crystal  space group  functional  remark  mixing energy relative to NbCl4 and NbBr4 in the C2/m structure [meV per atom]
Nb2Br7Cl  Cm  HSE06+D3(BJ)-ATM  doubtful: it includes the strain energy of another functional's geometry  7.596